Calculated properties

Task: estimate the DFT-PBEsol result for HfTaMoPb in C2/m, monoclinic.
Answer: magnetization M 0.00 μ_B/atom

Q: What does DFT (r2SCAN) give for CsZr3Se6 in P-31m, trigonal?
A: The magnetization M is 0.00 μ_B/atom.

Task: estimate the DFT (r2SCAN) result for Mn3Fe10Au3N14 in R-3m, rhombohedral.
Answer: magnetization M 0.00 μ_B/atom

Q: What does hybrid DFT (HSE06) give for Ba3GeO5 in I4/mcm, tetragonal?
A: The magnetization M is 0.00 μ_B/atom.